Simulation summary

With r²SCAN (on a learned potential's structures, which DFT didn't relax again where its forces were small, with any size correction from that potential's own relaxations), we obtain for Na2WO4 [Fd-3m] (ion: Na, by: vacancy, directions: 1) a diffusion barrier of sodium vacancies along the easiest route of 0.61 eV.
Calculations on sodium orthotitanate (Na4TiO4) [P-1, triclinic] (ion: Na, by: vacancy, directions: 1) with r²SCAN (on a learned potential's structures, which DFT didn't relax again where its forces were small, with any size correction from that potential's own relaxations) yield a diffusion barrier of sodium vacancies along the easiest route of 0.56 eV.